| Compound | Case | Functional | Remark | Result |
|---|---|---|---|---|
| amorphous GeS2 | one N2 molecule, at one cell's lowest site, centred 3.78 Å from the nearest atom of the undisturbed glass, closest contact N to S 3.28 Å, at rest | r²SCAN+rVV10 | a learned potential made the glass | sum of the net Bader charges of the molecule's atoms -0.02 e; separation of the bonded atoms in the molecule 1.112 angstrom; maximum displacement magnitude among the glass matrix atoms 0.07 angstrom; strain energy of the glass network 0.00 eV |
| amorphous phase of MgSiO<sub>3</sub> | one H2O molecule, at one cell's bottleneck, in a ring of 1 Mg, 5 Si and 6 O atoms, centred 1.23 Å from the nearest atom of the undisturbed glass, closest contact H to O 1.51 Å, at the transition state | r²SCAN+rVV10 | a learned potential made the glass; bonds of the glass change; for the intact gas, which may also react with the glass; one of the path's saddles is unconfirmed, so the barrier may be too low; a lower path may be missing | sum of the net Bader charges of the molecule's atoms -0.05 e; r<sub>max</sub> (longest bond in the molecule) 1.015 angstrom; maximum displacement magnitude among the glass matrix atoms 1.16 angstrom; strain energy of the glass network 2.15 eV |
| amorphous Al3O3N | one N2 molecule, at one cell's bottleneck, in a ring of 5 Al, 2 N and 3 O atoms, centred 2.01 Å from the nearest atom of the undisturbed glass, closest contact N to O 2.15 Å, at the transition state | r²SCAN+rVV10 | a learned potential made the glass; bonds of the glass change; for the intact gas, which may also react with the glass; the gas is partly an ion, which semilocal DFT favours; a lower path may be missing | sum of the net Bader charges of the molecule's atoms -0.42 e; separation of the bonded atoms in the molecule 1.131 angstrom; maximum displacement magnitude among the glass matrix atoms 0.60 angstrom; strain energy of the glass network 2.28 eV |
| amorphous Sc2O3 | one triplet O2 molecule, at one cell's lowest site, centred 2.02 Å from the nearest atom of the undisturbed glass, closest contact O to O 2.40 Å, at rest | r²SCAN+rVV10 | a learned potential made the glass; bonds of the glass change; the search can miss sites where the gas takes an electron or reacts | sum of the net Bader charges of the molecule's atoms -0.30 e; molecular spin moment ratio μ<sub>mol</sub>/μ<sub>free</sub> 0.85; separation of the bonded atoms in the molecule 1.248 angstrom; maximum displacement magnitude among the glass matrix atoms 1.13 angstrom; strain energy of the glass network 0.34 eV; residual deformation energy of the host after guest removal 0.08 eV |
| amorphous phase of ZrSiO<sub>4</sub> | one N2 molecule, at rest in the lowest-energy site of one cell, centered 2.47 Å from the nearest atom of the pristine glass, shortest contact N–O 2.62 Å | r²SCAN+rVV10 | a learned potential made the glass | sum of the net Bader charges of the molecule's atoms -0.03 e; separation of the bonded atoms in the molecule 1.112 angstrom; maximum displacement magnitude among the glass matrix atoms 0.22 angstrom; strain energy of the glass network 0.13 eV |